Ti3Cu4Sn2 (No. 189); r²SCAN; ΔEf -0.1 eV atom⁻¹
CaWS4 (No. 88); r²SCAN; ΔEf -1.1 eV atom⁻¹
Al6As5Sb (No. 156); PET-MAD-S 1.6 (machine-learned potential); ΔEf -0.5 eV atom⁻¹
Ag2In3Sn (Fmm2); TPSS (remark: doubtful: it includes the strain energy of another functional's geometry); ΔEf 0.0 eV atom⁻¹
In4AlGaP2As4 (No. 8); r2SCAN+D3(BJ); ΔEf -0.4 eV atom⁻¹
BaLaZn2In2 (No. 164); MACE-MPA-0 (machine-learned potential); ΔEf -0.4 eV atom⁻¹
Zr3Ag (Pm-3n); TPSS; ΔEf 0.0 eV atom⁻¹
SbAs3S2Se4 (No. 8); rVV10; ΔEf -0.2 eV atom⁻¹
VPdGeSi (No. 31); r²SCAN; ΔEf -0.2 eV atom⁻¹
MgTiCuIn (P4mm); vdW-DF; ΔEf -0.1 eV atom⁻¹
LiInSeS (No. 24); vdW-DF3-opt2; ΔEf -1.0 eV atom⁻¹
CsRbLa2O4 (No. 187); r²SCAN; ΔEf -2.8 eV atom⁻¹